Simulation summary

| Formula | Space group | Case | expt. | Functional | Remark | IP [eV] |
|---|---|---|---|---|---|---|
| Mg3CdS4 | Pmn21 | (010) surface | - | r2SCAN+rVV10 | - | 6.66 |
| orthorhombic BeN$_{2}$Si | Pna2$_{1}$ | (110) slab | - | r²SCAN | - | 5.50 |
| strontium nickel vanadium oxide (SrNi$_{2}$V$_{2}$O$_{8}$) | R$\bar{3}$ | (0001) slab | - | r2SCAN+U | - | 5.75 |
| NaCrTiO4 | Pnma | (001) surface | - | r²SCAN | - | 4.83 |
| AcHfPS2 | Pnma | (100) surface | - | r2SCAN+rVV10 | - | 5.52 |
| Cs2LiAlAs2 | Pmmn | (101) surface | - | r2SCAN+rVV10 | - | 3.08 |
| copper aluminum telluride (CuAlTe$_{2}$) | I$\bar{4}$2d | (110) slab | - | r²SCAN | - | 5.16 |
| B$_{2}$HfMg$_{3}$O$_{8}$ | P2$_{1}$/c | (101) slab | - | r2SCAN+rVV10 | - | 6.14 |
| Y2(CN2)3 | R-3c | (01-12) surface | - | r²SCAN | - | 6.18 |
| Li2MgSnSe4 | Pmn21 | (010) surface | - | r2SCAN+rVV10 | - | 6.06 |
| Ba3GeO5 | I4/mcm | (101) surface | - | r²SCAN | - | 4.32 |
| BaMgAl4CSe6 | F-43m | (110) surface | - | r²SCAN | - | 6.17 |
| calcium aluminum oxide (CaAl$_{4}$O$_{7}$) | Cmcm | (130) slab | - | r²SCAN | - | 5.42 |
| CaMgHf₂N₄ | No. 13 | (1 2 1) facet | - | r²SCAN | - | 3.66 |
| calcium molybdenum oxide (Ca$_{3}$MoO$_{6}$) | P2$_{1}$/c | (112) slab | - | r²SCAN | - | 5.68 |
| AsIn$_{3}$Te$_{3}$ | Cm | (010) slab | - | r²SCAN | - | 5.07 |
| sodium mercury telluride (Na$_{16}$Hg$_{3}$Te$_{8}$) | I4/mmm | (101) slab | - | r2SCAN+rVV10 | - | 3.71 |
| LiAg2GaAl2O6 | R-3m | (01-18) surface | - | r²SCAN | - | 5.28 |
| B$_{2}$N$_{4}$NdY | C2 | (10$\bar{1}$) slab | - | r²SCAN | 4f levels left out | 3.20 |
| K2PbO2 | P-1 | (01-1) surface | - | r²SCAN | - | 3.59 |
| rubidium scandium telluride (RbScTe$_{2}$) | I4/mcm | (100) slab | - | r2SCAN+rVV10 | - | 5.68 |
| K3La(O2)3 | P213 | (100) surface | - | r²SCAN | - | 3.36 |
| Zn2Ga2O5 | R3m | (11-20) surface | - | r²SCAN | - | 6.34 |
| CuO$_{3}$Si | P$\bar{6}$2m | (10$\bar{1}$0) slab | - | r2SCAN+U+rVV10 | - | 6.91 |
| zirconium tin oxide (ZrSn$_{2}$O$_{6}$) | P$\bar{3}$1m | (10$\bar{1}$1) slab | - | r²SCAN | - | 7.23 |
| GeSe$_{3}$Tb | P2$_{1}$/c | (100) slab | - | r2SCAN+D4 | 4f levels left out | 4.94 |
| K$_{2}$Se$_{4}$SiZn | I$\bar{4}$2m | (110) slab | - | r²SCAN | - | 3.50 |
| sodium zirconium tin sulfide (Na$_{2}$ZrSnS$_{4}$) | P2/c | (010) slab | - | r2SCAN+rVV10 | - | 4.67 |
| tin oxide (SnO$_{2}$) | Pbcn | (110) slab | SnO2 (P42/mnm): ionisation energy = 7.9 eV (valence band maximum relative to vacuum) | r2SCAN+rVV10 | - | 7.25 |
| CaAlSbTe | P63mc | (10-10) surface | - | r2SCAN+rVV10 | - | 4.97 |
| Cl$_{2}$Ge$_{2}$I$_{2}$PtTe$_{2}$ | P$\bar{3}$m1 | (0001) slab | - | r2SCAN+rVV10 | - | 4.35 |
| cesium zinc scandium sulfide (CsZnScS$_{3}$) | Cmcm | (010) slab | - | r2SCAN+rVV10 | - | 2.73 |